Calculated properties

We ran RPBE on a single Hf adatom on W(100) (remark: the same calculation in r2SCAN+rVV10 missed its lab check on metal adatoms) and found that its adsorption energy from the free atom (negative if bound) is -6.390 eV.

When the reaction Mg-O + HF → Mg-F + H-O of one molecule with one Mg-O bond in amorphous CaMgSi2O6 (at one 1.92 Å bond picked for a low transition state, with the attacked Mg bonded to 5 O, and the leaving O to 1 Si, 1 Mg and 1 Ca at angles of 119° and 131° to the bond, in the product) is calculated with r2SCAN+rVV10 (remark: a learned potential made the glass; other bonds change too; the molecule falls apart with no barrier; the attacked bond doesn't fully break), the Bader charge of the attacked Mg is 1.70 e, the Bader charge of the leaving O is -1.53 e, the Bader charge of the molecule's F is -0.86 e and the Bader charge of the transferred H is 0.69 e.

We ran r²SCAN on Ag (Fm-3m) (in tension along [111], other stresses relaxed) (remark: past the first instability in r2SCAN) and found that its transverse strain (perpendicular to the load and to [1-10], at 10% tensile strain) is -2.1 %, its transverse strain (perpendicular to the load and to [1-10], at 12.5% tensile strain) is -2.5 %, its transverse strain (perpendicular to the load and to [1-10], at 15% tensile strain) is -2.8 %, its transverse strain (perpendicular to the load and to [1-10], at 17.5% tensile strain) is -3.0 %, its transverse strain (perpendicular to the load and to [1-10], at 20% tensile strain) is -3.2 % and its transverse strain (perpendicular to the load and to [1-10], at 21.3% tensile strain) is -3.3 %.

When Ag on Zn's site next to a vacancy of Zn in wurtzite ZnO (P63mc) (charge -2, spin 1/2, about Cs symmetry, nucleus: Zn with 4 O at 1.89 to 1.99 Å, 3.19 Å from the atom with the most spin, mean of 2 alike) is calculated with HSE06, the quadrupole coupling eQVzz/h of ⁶⁷Zn is -11.8 MHz, the field-gradient asymmetry η is 0.31, the net spin on the atom (in its Voronoi cell) is 0.003 electrons, the net s spin on the atom (in its PAW sphere) is -0.002 electrons, the net p spin on the atom (in its PAW sphere) is -0.002 electrons and the net d spin on the atom (in its PAW sphere) is 0.006 electrons.

We ran RPBE on Zn5 cluster on Ir(111) (lowest-energy geometry found, no chemical reaction with the support) (remark: the same calculation in r2SCAN+rVV10 missed its lab check) and found that its binding energy per atom against isolated adatoms (positive if bound) is 0.08 eV, its energy per atom relative to the bulk metal is -0.51 eV, its binding energy per atom against free atoms (positive if bound) is 1.25 eV and its energy to split into adsorbed clusters of 3 and 2 atoms is 0.22 eV.

We ran a mean-field microkinetic model on r2SCAN+rVV10//rev-vdW-DF2 (worse than guessing on published processes) on thermal ALD of MoSi2 on Mo/Si-terminated tetragonal MoSi2(110) from MoBr4, then Si2Cl6, then H2 (doses: 10 Pa for 2 s then 100 Pa for 10 s then 100 Pa for 10 s, with 5 s purges) (remark: this model missed its lab check; growth from the precursor alone may be false; some by-products' volatility is assumed; self-limited growth) and found that its net Mo growth per cycle (300 °C) is 2.0 atoms/nm² and its net Si growth per cycle (300 °C) is 4.0 atoms/nm².

When the reaction Zn(C2H5)2* → Zn(C2H5)* + C2H5* on Ru(0001) precovered with 9.8 O per nm² (1.02 nm² cell) is calculated with harmonic transition-state theory on RPBE//rev-vdW-DF2 (remark: any barrier to entering the layer is left out; may be too fast, as any rise to the separated fragments isn't counted), the log10 of the reaction probability per collision from the gas (300 °C, if the layer doesn't block it) is -7.5.

We ran r²SCAN on indium arsenide (F4̄3m) (compressed along the [110] axis, cell otherwise free to relax) (remark: past the first instability in r2SCAN) and found that its distance between the In-As neighbours that the load stretches most (at 14% compressive strain) is 2.624 Å, its distance between the In-As neighbours that the load stretches most (at 16% compressive strain) is 2.621 Å, its distance between the In-As neighbours that the load stretches most (at 18% compressive strain) is 2.625 Å, its distance between the In-As neighbours that the load stretches most (at 19% compressive strain) is 2.630 Å and its distance between the In-As neighbours that the load stretches most (at 20% compressive strain) is 2.643 Å.

We ran transition-state theory on rev-vdW-DF2//r2SCAN+rVV10 on the reaction Si-H* + AlMe3 → Si-AlMe2* + CH4 (ligand exchange on a hydrogen-ended surface) on Si(110), with one H on each top Si atom (1.25 nm² cell) (remark: not checked against measurements) and found that its log10 of the rate constant of crossing the barrier in s⁻¹ (from the adsorbed state, 300 °C) is 3.6 and its log10 of the rate constant of crossing the barrier in s⁻¹ (from the adsorbed state, 400 °C) is 5.0.

When scandium- and phosphorus-codoped HfO₂, space group Pbcn (No. 60), cation-site fractions 6.25% Sc and 6.25% P (zero stress, one Hf₂₈Sc₂P₂O₆₄ special quasirandom structure (SQS)) is calculated with PBEsol (remark: not checked against measurements), the calculated band gap (counting any defect levels) is 3.98 eV.

We ran HSE06 on wurtzite AlN with 16.7% In and 16.7% La on the cation sublattice (zero stress, one Al₃₂In₈La₈N₄₈ special quasirandom structure (SQS)) (remark: this method missed its lab check) and found that its calculated band gap (counting any defect levels) is 2.84 eV.

We ran BEEF-vdW + harmonic transition-state theory on rescaled rev-vdW-DF2 geometries and vibrations on inward migration of phosphorus at the stepped (211) surface of rhodium (1.4 P/nm², surface → subsurface (2.15–4.3 Å), most stable sites) (remark: not checked against measurements; a lower route may have been missed) and found that its log10 of the rate constant in s⁻¹ (200 °C) is -25.1, its log10 of the rate constant in s⁻¹ (300 °C) is -18.6 and its log10 of the rate constant in s⁻¹ (400 °C) is -14.0.

When an O atom (bonded to 4 Zn; 2.97 Å from the defect) at interstitial H (charge +1; as a hydroxyl; nearest metals Zn at 2.5 Å, In at 2.6 Å, Zn at 2.6 Å, Zn at 2.6 Å and In at 3.0 Å) in amorphous In-Zn oxide (In:Zn = 1:2) is calculated with r²SCAN (remark: such values missed their lab check; a learned potential made the glass; includes a lasting rearrangement of the glass), the quadrupole coupling C_Q of ¹⁷O is 1.26 MHz and the field-gradient asymmetry η is 0.68.

When the P self-interstitial in zinc-blende gallium phosphide (F4̄3m) (total magnetization (μB): 0 for q = +1, 1 for q = 0, metastable minimum for q = +1) is calculated with HISS (remark: such values missed their lab check), the emission width at 0 K (electron capture at charge +1) is 0.12 eV and the emission width at 0 K (hole capture at charge 0) is 0.14 eV.

We ran PBEsol on HSE06 geometries on N on the B site adjacent to a H interstitial defect in hexagonal boron nitride (at the measured lattice, charge -2, spin 1/2, about C1 symmetry, nucleus: B with 4 N at 1.53 to 1.56 Å, 1.56 Å from the atom with the most spin) and found that its isotropic ¹¹B hyperfine coupling a is -9.13 MHz, its axial ¹¹B hyperfine coupling b (A∥ = a + 2b) is 1.90 MHz, its quadrupole coupling eQVzz/h of ¹¹B is 0.68 MHz and its net spin on the atom (in its Voronoi cell) is 0.004 electrons.

When ZrO₂:Ca (Pca2₁, 6.25% cation-site substitution, 3.12% of O sites vacant for charge balance) (epitaxially strained to the (111) plane of the polar phase at 0% biaxial strain, in its own lowest-energy orientation, single Zr₃₀Ca₂O₆₂ SQS) is calculated with HSE06 on r2SCAN+rVV10 geometries (remark: not checked against measurements; the best-oriented polar phase is strongly distorted), the calculated band gap (counting any defect levels) is 5.33 eV.

We ran r2SCAN+rVV10 on the band of the Si-O stretch of O bonded to B and Si (mixed with the bend of OH bonded to Si; bend of OH bonded to B; the higher in wavenumber of 2 such; one mode per cell) at the reacting site after the step B-O-H* + Hf(NMe2)4 → B-O-Hf(NMe2)3* + HNMe2 (earlier: BCl3 binds at O-H and loses Cl as HCl, then H2O replaces the grafted group's Cl with OH, releasing HCl (twice)) on α-cristobalite SiO₂(101) slab bearing 4.9 single silanols (≡Si-OH) per square nanometer of surface (1.6 nm² supercell) (remark: the product may have lower forms) and found that its mean length of the stretching bonds is 1.616 Å, its Cartesian force constant between the bond's two atoms (along the bond) is 26.3 eV/Å² and its share of the named motion in the band is 27 %.

When an In atom (neighbours O at 2.04, 2.05, 2.09, 2.10 and 2.45 Å; nearest metal Ga at 2.92 Å; 2.27 Å from the defect) at an O vacancy (charge +2; the missing O was bonded to 2 In and 1 Ga; nearest metals Ga at 1.7 Å, In at 2.1 Å, In at 2.3 Å, In at 3.2 Å and Ga at 3.3 Å) in amorphous 3:1:1 indium-gallium-zinc oxide is calculated with r²SCAN (remark: not checked against measurements; a learned potential made the glass; without the cell's charged background, about 0.2 eV higher per unit of positive charge; with the core hole its sign may differ), the initial-state In 1s binding-energy shift (relative to its element's mean in the defect-free film) is 0.33 eV and the initial-state In 1s binding-energy shift (relative to the same atom without the defect) is 0.62 eV.

We ran ωB97M-V//ωB97X-D3(BJ) on Co(TMEDA)Cl₂ + SiH₂Cl₂ → CoH(TMEDA)Cl + SiHCl₃ (ligand exchange, gas phase) (tmeda: tetramethylethylenediamine) (remark: not checked against measurements; the saddle lies below the separated products) and found that its activation enthalpy at 298 K (from separated reactants, quartet path) is 65.3 kJ/mol.

When the aqueous cleavage of the Si-N bond of Si(NH2)(OH)2-N(SiH3)2 (a cluster model of silicon nitride) by OH⁻ with N(CH3)4⁺ (3 further explicit waters, etchant at 1 mol/L, its parts already together, associative path) is calculated with PBE0-D3(BJ)/SMD//B3LYP-D4 (remark: this method missed its lab check; in ωB97M-V/SMD it lies below a neighboring minimum, so is no barrier from that side), the Gibbs energy of the third transition state relative to the separated reactants (H transfer, 25 °C) is 0.5 kJ/mol.

We ran binary-encounter-Bethe (BEB) theory on G0W0 levels//ωB97X-D3(BJ) on gaseous C2H5F (name: fluoroethane) (remark: not checked against measurements) and found that its total electron-impact ionization cross section at 200 eV is 5.61 Å², its total electron-impact ionization cross section at 500 eV is 3.45 Å² and its total electron-impact ionization cross section at 1000 eV is 2.13 Å².

We ran ωB97X-D3(BJ) (ωB97X-V for some structures) on a gas-phase ligand-exchange intermediate (reactants MoOF₄ + Al(C₂H₅)₃, products MoO(C₂H₅)F₃ + Al(C₂H₅)₂F) (singlet, with both the reactant and the product bonds) and found that its entropy at 298 K and 1 bar relative to the separated reactants is -181.4 J/(mol K).

When N replacing O near the interface of an amorphous Al₂O₃ layer on amorphous InGaZnO₄ (a-Al₂O₃ side, 5.2 Å from interface 2, site with 3 Al nearest neighbors) is calculated with HSE06 (remark: one site in one model; a metastable level; includes a wider rearrangement of the stack; not converged with the cell's size; this method missed its lab check), the transition level above valence band of amorphous InGaZnO4 (+2/+1) is 2.19 eV, the transition level below conduction band of amorphous InGaZnO4 (+2/+1) is 0.44 eV, the transition level above valence band of amorphous Al2O3 (+2/+1) is 1.87 eV, the transition level below conduction band of amorphous Al2O3 (+2/+1) is 3.57 eV, the transition level above valence band of amorphous InGaZnO4 (+1/0) is 2.22 eV and the transition level below conduction band of amorphous InGaZnO4 (+1/0) is 0.40 eV.

When MgZnO₂ (Pmc21) with 12.5% of the Mg sites occupied by W (2.6×10²¹ cm⁻³) (neutral dopants arranged periodically in an ordered alloy, fixed undoped r2SCAN cell, without spin-orbit interaction) is calculated with TASK on r2SCAN geometries (remark: not checked against measurements), the calculated band gap of the undoped host is 3.776 eV.